Computed values

crystal; space group; method; result
Os₄Lu₃Si₁₃; Pm-3n; r2SCAN; "electrons per atom (filled shells, Si 3p) 2.7; band centre from the Fermi level (filled shells, Si 3p) -4.03 eV"
Zn₂Pt₃Sc₃; P6₃/mcm; r2SCAN; "electrons per atom (filled shells, Sc 3d) 1.8; band centre from the Fermi level (filled shells, Sc 3d) -2.49 eV; electrons per atom (filled shells, Pt 5d) 9.1; band centre from the Fermi level (filled shells, Pt 5d) -3.68 eV; electrons per atom (filled shells, Zn 3d) 10; band centre from the Fermi level (filled shells, Zn 3d) -7.39 eV"
Au₉Pd₃Sr; C2/m; r2SCAN; "electrons per atom (filled shells, Pd 4d) 9.4; band centre from the Fermi level (filled shells, Pd 4d) -2.39 eV; electrons per atom (filled shells, Au 5d) 9.8; band centre from the Fermi level (filled shells, Au 5d) -4.02 eV"
Sn₅SrTe₇; Cmcm; r2SCAN+rVV10; "electrons per atom (filled shells, Sn 5s) 1.8; band centre from the Fermi level (filled shells, Sn 5s) -6.33 eV; electrons per atom (filled shells, Sn 5p) 2.0; electrons per atom (filled shells, Te 5s) 1.8; band centre from the Fermi level (filled shells, Te 5s) -11.17 eV; electrons per atom (filled shells, Te 5p) 4.4"